titanium mononitride (space group #225), in shear on (110) along [001], other stresses relaxed; r²SCAN; length of the most stretched Ti–N bond at 0% shear strain: 2.116 Å; length of the most stretched Ti–N bond at 1.4% shear strain: 2.116 Å; length of the most stretched Ti–N bond at 3.5% shear strain: 2.116 Å; length of the most stretched Ti–N bond at 7% shear strain: 2.118 Å; length of the most stretched Ti–N bond at 10.5% shear strain: 2.122 Å; length of the most stretched Ti–N bond at 14% shear strain: 2.127 Å